DFT results

Crystal, Space group, Functional, Electron density-of-states effective mass [m₀], Nc at 300 K [cm⁻³], Spacing of the two lowest CBs [eV], Effective mass of holes [m₀], Hole DOS effective mass [m₀], Effective density of states at the valence band edge at 300 K [cm⁻³]
Ba2AlAsSe5, Pnma, r²SCAN+rVV10, 1.6, 4.9e+19, 0.01, 7.1, 9.0, 6.8e+20